Simulation summary

When Sr2CuTeO6 (strontium copper tellurate) in I4/m is calculated with DFT-r2SCAN, the shear modulus is 55 GPa and the Young's modulus is 145 GPa.
We ran r²SCAN+rVV10 on cesium samarium sulfide (CsSmS2) in P63/mmc and found that its shear modulus is 27 GPa and its Young's modulus is 67 GPa.
When Na2V4O11 in C2/m is calculated with r²SCAN+rVV10, the shear modulus is 38 GPa and the Young's modulus is 98 GPa.
We ran DFT-PBE on titanium nickel phosphide (TiNiP) in Pnma and found that its shear modulus is 100 GPa and its Young's modulus is 256 GPa.
When Ni2B6O11 in P3121 is calculated with r²SCAN+U, the shear modulus is 149.8 GPa and the Young's modulus is 367 GPa.
We ran DFT-r2SCAN on CsBiF6 (cesium hexafluorobismuthate) in Fm-3m and found that its shear modulus is 3 GPa and its Young's modulus is 9 GPa.
When lithium gold sulfide (LiAu3S2) in Pccm is calculated with r²SCAN+rVV10, the shear modulus is 8 GPa and the Young's modulus is 22 GPa.
We ran DFT-r2SCAN on YRhIn5 intermetallic in P4/mmm and found that its shear modulus is 38.9 GPa and its Young's modulus is 100 GPa.